First-principles data

| formula | system | functional | remark | result |
|---|---|---|---|---|
| a free-standing (011) film of 8 cation layers cut from monoclinic (P21/c) HfO2 | with 3 HF taken up on each face per 37 Å² cell | r2SCAN+rVV10 | not checked against measurements | surface energy (mean of both faces, relative to the crystal and free HF at 0 K) -0.85 J/m²; energy relative to the bulk monoclinic (P21/c) phase and free HF at 0 K -247.9 meV per cation; energy change from the bare film (per HF taken up, negative if favorable) -2.199 eV |
| unsupported 6-cation-layer (010) slab cleaved from ferroelectric o-Hf0.5Zr0.5O2 (Pca21) | polarization along c, alternating Hf/Zr cation planes, biaxially strained by -3%, bare surfaces | LDA on r2SCAN+rVV10 geometries | not checked against measurements | surface energy (mean of both faces, relative to the equally strained crystal) 2.25 J/m²; energy relative to the bulk monoclinic (P21/c) phase without strain 660.9 meV per cation; energy of the equally strained crystal that it was cut from relative to the bulk monoclinic (P21/c) phase without strain 75.8 meV per cation; magnitude of the difference between its faces' vacuum levels 0.00 eV |